compound	symmetry	case	functional	remark	result
aluminum indium gallium telluride (AlInGaTe3)	C2/m	-	PET-OMat-S (machine-learned potential)	-	VRH shear modulus G 21.06 GPa; Hill-averaged Young's modulus 52.46 GPa; ω_max(Γ) of the simulation cell 240.1 cm^-1; Voigt-Reuss-Hill Poisson ratio ν_VRH 0.245; v_L (polycrystal) 3.250 km s⁻¹; aggregate shear-wave velocity V_S 1.887 km s⁻¹
FePt2Ni2 intermetallic	R3m	(11-20) face, 5.3 Å thick layer	r²SCAN	-	electron work function 4.69 eV
titanium tantalum silicide (Ti3Ta3Si4)	C2	Sb incorporated on the Si sublattice (site 3 of 3), substitution level 1/12	PET-OMAD-S (machine-learned potential)	-	substitution energy E_sub 2.01 eV
Cd2GeSe4(101)	I-42m	21.0 Å thick layer	HISS	-	ionization potential (IP) 6.81 eV
lanthanum aluminum silicide (La2AlSi)	Amm2	-	r²SCAN	-	mean density of states in a window of roughly ±0.4 eV centred on E_F 0.798 states/eV per atom
Na4GaI5	C2/m	(100) surface, 13.1 Å film	N12	doubtful: it includes the strain energy of another functional's geometry	specific surface energy 0.21 J/m^2
sulvanite-type Cu3VTe4	P-43m	Pt substituting for Cu, 1 in 12	OFR2	-	computed widest gap in the density of states around E_F 0.513 eV; computed HOMO-LUMO energy gap ΔE_HL 0.000 eV
Mn3Ga intermetallic	P6_3/mmc	-	PBEsol+DMFT	not the ground state	largest persistent d-electron local moment in the paramagnet 1.464 μ_B; max. instantaneous d moment 2.411 μ_B; ratio of the quasiparticle effective mass to the band mass 3.342
In5GaN2As4	Cm	-	vdW-DF	doubtful: it includes the strain energy of another functional's geometry	ΔH_f 0.05 eV per atom
Pt3S2Se2Te2	C2/m	neutral native Pt interstitial, 27-atom supercell	r²SCAN+D3(BJ)	-	largest displacement of a host atom 0.352 Å
PtHg intermetallic	-	(110)-oriented slab, ~8 Å thick, outermost Hg replaced by Mn	HSE	-	electron work function 4.41 eV
MgPt2Zn2Ga2 intermetallic	R-3m	-	GGA-PBEsol	-	ΔH_f -0.53 eV per atom
Au2Cu13 intermetallic	P-1	Hg incorporated on the Au sublattice, substitution level 1/4	r²SCAN	-	mean density of states in a window of roughly ±0.4 eV centred on E_F 0.285 states/eV per atom
VNi intermetallic	P4/mmm	(110) face, 7.0 Å thick layer	HSE	-	mean density of states in a window of roughly ±0.2 eV centred on E_F 0.843 states/eV per atom
cesium indium chromium iodide (Cs2InCrI6)	Fm-3m	-	GGA-PBEsol	not the ground state	total magnetic moment per atom 0.30 μB/atom
PtAg5 intermetallic	P-62m	(10-10) face, 4.3 Å thick layer	DFT-LDA	-	computed VBM–CBM gap 0.00 eV